{"compound": "In4Cd4Pd4IrLi3", "space_group": "Fm-3m", "method": "r2SCAN+rVV10", "atomic volume [Å3/atom]": 16.9}
{"compound": "LiMgSiS", "space_group": "R-3m", "method": "r²SCAN", "atomic volume [Å3/atom]": 19.6}
{"compound": "Y4LiSi3", "space_group": "I4/mcm", "method": "r²SCAN", "atomic volume [Å3/atom]": 23.1}
{"compound": "K2Ru3CuP4", "space_group": "P-4m2", "method": "r²SCAN", "atomic volume [Å3/atom]": 20.2}
{"compound": "Sn3CaF12", "space_group": "C2/m", "method": "r²SCAN", "atomic volume [Å3/atom]": 18.4}
{"compound": "VS2 (vanadium disulfide)", "space_group": "R3", "method": "r2SCAN+rVV10", "atomic volume [Å3/atom]": 18.3}
{"compound": "D019 YAl3", "space_group": "P63/mmc", "method": "r²SCAN", "atomic volume [Å3/atom]": 19.6}
{"compound": "Pt2FeLi", "space_group": "P4/mmm", "method": "r²SCAN", "atomic volume [Å3/atom]": 13.5}
{"compound": "CuNi3Ge4", "space_group": "Pm", "method": "r²SCAN", "atomic volume [Å3/atom]": 13.8}
{"compound": "Sc4GeS2", "space_group": "Cmcm", "method": "r²SCAN", "atomic volume [Å3/atom]": 19.4}
{"compound": "WNiSrBaO6", "space_group": "F-43m", "method": "HSE", "atomic volume [Å3/atom]": 12.7}
{"compound": "Rb3Sc2AlF12", "space_group": "P-1", "method": "r²SCAN", "atomic volume [Å3/atom]": 15.6}